[HSE06 hybrid DFT] AlCoLa3S7 (space group P63): calculated energy band gap = 2.59 eV
[r2SCAN+rVV10] Au2Bi2K3Rb (space group Pm): volume = 35.2 Å^3/atom
[r2SCAN+U] CoCrO6Pa (space group P-1): EFG tensor eigenvalue V_zz for Cr = 10.9 ×10²¹ V/m², η_Q(Cr) = 0.14, Cr quadrupolar coupling constant C_Q (absolute value) = 39.7 MHz, highest ν_NQR(Cr) = 19.9 MHz
[r2SCAN+rVV10] H2NO5Pr (space group P21): volume = 10.4 Å^3/atom
[r2SCAN meta-GGA] La3IrAl3Ge2 (space group P-62m): Ir–Al nearest-neighbor distance = 2.70 Å, Al–Ge nearest-neighbor distance = 2.97 Å, La–Ir nearest-neighbor distance = 3.01 Å
[r2SCAN+rVV10] In7S10 (space group R32): mean Bader effective charge Q_B of In = 1.27 e, mean Bader effective charge Q_B of S = -0.89 e
[r2SCAN meta-GGA] CeP2Ru2 (space group I4/mmm): local magnetic moment on Ce = 0.71 μ_B, local magnetic moment on Ru = -0.05 μ_B
[r2SCAN+rVV10] C12H20N10O6Zn (space group P-1): mean Bader effective charge Q_B of Zn = 1.42 e, mean Bader effective charge Q_B of C = 0.35 e, mean Bader effective charge Q_B of O = -1.28 e, mean Bader effective charge Q_B of N = -0.63 e, mean Bader effective charge Q_B of H = 0.42 e
[r2SCAN+rVV10] Se5Sr6 (space group C2/m): valence-band separation E_v1 − E_v2 = 2.69 eV
[r2SCAN meta-GGA] Au3GeY4 (space group Pmm2): n(Y 4d) per atom summed over filled states = 2.0, occupied Y 4d band center relative to the Fermi level = -2.33 eV, n(Au 5d) per atom summed over filled states = 9.5, occupied Au 5d band center relative to the Fermi level = -5.18 eV, n(Ge 4s) per atom summed over filled states = 1.4, occupied Ge 4s band center relative to the Fermi level = -8.46 eV
[r2SCAN meta-GGA] CuPt2ScSr (space group I-4m2): volume = 20.6 Å^3/atom
[r2SCAN+rVV10] Ba3LaS4 (space group P2/c): elastic tensor component C11 = 94.0 GPa, elastic tensor component C12 = 30.0 GPa, elastic tensor component C13 = 42.1 GPa, elastic tensor component C22 = 94.5 GPa, elastic tensor component C23 = 41.4 GPa, elastic tensor component C33 = 81.5 GPa
[r2SCAN meta-GGA] CeMg5Ru2 (space group P42/ncm): ħω_p = 1.54 eV, root mean square (RMS) electron velocity on the Fermi surface = 2.43 ×10⁵ m/s, electrical resistivity times electron MFP = 56.2 ×10⁻¹⁶ Ω m², lowest free-carrier plasma energy = 1.28 eV, ω_p,max = 1.65 eV, electrical resistivity times electron mean free path (ρ·λ) for transport along the best axis = 49.3 ×10⁻¹⁶ Ω m²
[r2SCAN meta-GGA] CuNi2Sc2 (space group Immm): real part of the dielectric function at 633 nm = 0.52, imaginary relative permittivity (2nk) at 633 nm = 21
[r2SCAN+U] CaFe4O16P4 (space group P-1): n(Fe 3d) per atom summed over filled states = 5.9, barycentre of the filled part of the Fe 3d band referenced to the valence band edge E_v = -5.16 eV, n(P 3p) per atom summed over filled states = 1.0, barycentre of the filled part of the P 3p band referenced to the valence band edge E_v = -6.72 eV, n(O 2p) per atom summed over filled states = 5.1, barycentre of the filled part of the O 2p band referenced to the valence band edge E_v = -4.50 eV
[r2SCAN shifted to the HSE06 gap] O8RbS2Y (space group P-3): refractive index in the long-wavelength limit = 1.55, high-frequency dielectric constant = 2.40, index of refraction n for 589 nm light = 1.56, Δn (long-wavelength limit) = 0.018, birefringence at 589 nm = 0.018, Abbe's number = 72
[HSE06 hybrid DFT] RbNaNpF6 (space group P-31c): calculated energy band gap = 4.22 eV
[r2SCAN+rVV10] C22H26F6N6O8PtS2 (space group P-1): calculated minimum direct band gap = 3.26 eV, calculated fundamental gap including spin–orbit effects = 3.16 eV
[r2SCAN meta-GGA] Ti3Sn2O10 (space group Cmm2): n(O 2p) per atom summed over filled states = 5.0, barycentre of the filled part of the O 2p band referenced to the valence band edge E_v = -2.71 eV
[HSE06 hybrid DFT] Rb3KMn2Cl9 (space group P-3m1): calculated energy band gap = 0.00 eV
[r2SCAN meta-GGA] AuOY (space group P4/nmm): avg. Bader vol. (Y) = 13.3 Å3, avg. Bader vol. (Au) = 27.1 Å3, avg. Bader vol. (O) = 13.0 Å3
[r2SCAN meta-GGA] Y3Pd4 (space group R-3): volume = 20.6 Å^3/atom
[r2SCAN meta-GGA] AlCu4Hf2Zn (space group P-3m1): n(Hf 5d) per atom summed over filled states = 3.4, occupied Hf 5d band center relative to the Fermi level = -2.51 eV, n(Cu 3d) per atom summed over filled states = 9.7, occupied Cu 3d band center relative to the Fermi level = -3.73 eV, n(Zn 3d) per atom summed over filled states = 9.9, occupied Zn 3d band center relative to the Fermi level = -7.40 eV
[r2SCAN meta-GGA] IrMnP (space group Pnma): shear modulus = 57.6 GPa, modulus of elasticity = 155 GPa, Poisson's ratio σ = 0.35, volumetric mass density = 11.2 g cm⁻³, bulk modulus under hydrostatic loading = 161 GPa, Ranganathan–Ostoja-Starzewski anisotropy index = 0.49
[r2SCAN meta-GGA] Rh6Zn5Sb (space group Immm): n(Rh 4d) per atom summed over filled states = 8.7, occupied Rh 4d band center relative to the Fermi level = -2.31 eV, n(Zn 3d) per atom summed over filled states = 10, occupied Zn 3d band center relative to the Fermi level = -6.98 eV, n(Sb 5s) per atom summed over filled states = 1.5, occupied Sb 5s band center relative to the Fermi level = -11.00 eV
[r2SCAN meta-GGA] LaPPd2Si (space group I4mm): volume = 17.9 Å^3/atom
[r2SCAN meta-GGA] Ag3InZn2 (space group Pmmn): imaginary part of the interband dielectric function at 0.5 eV = 85, imaginary part of the interband dielectric function at 0.75 eV = 39, imaginary part of the interband dielectric function at 1 eV = 24, imaginary part of the interband dielectric function at 1.25 eV = 18, imaginary part of the interband dielectric function at 1.5 eV = 19, imaginary part of the interband dielectric function at 2 eV = 24
[r2SCAN meta-GGA] Hf3Zr9O4 (space group R32): N(E_F) including spin-orbit coupling = 0.35 per eV per atom, atomisation energy per atom including spin-orbit effects = 6.49 eV per atom
[r2SCAN meta-GGA] Co2Te5 (space group C2/c): (ρλ)_max (worst transport axis) = 42.4 ×10⁻¹⁶ Ω m², degree of transport spin polarisation = 74 %
[r2SCAN meta-GGA] Al6HfMn6 (space group Imm2): volume = 14.8 Å^3/atom
[r2SCAN meta-GGA] Hf2CuZn16 (space group R3m): (ρλ)_max (worst transport axis) = 21.5 ×10⁻¹⁶ Ω m²
[r2SCAN meta-GGA] Al4NiPt3Sr2 (space group P-4m2): CIELAB lightness L* = 84, redness (a*) = -1, colour coordinate b* = 5, CIELAB chroma = 5